DFT results

Q: What does DFT-PBEsol give for K2Al2Se3S [P1]?
A: The photon energy at which the absorption coefficient reaches 10 μm⁻¹ is 3.840 eV, the reflectance R at λ = 589 nm is 15.71 %, the RI at 589 nm is 2.313, the extinction coefficient k at 589 nm is 0.000, the RI at 193 nm is 2.208 and the extinction coefficient k at 193 nm is 1.813.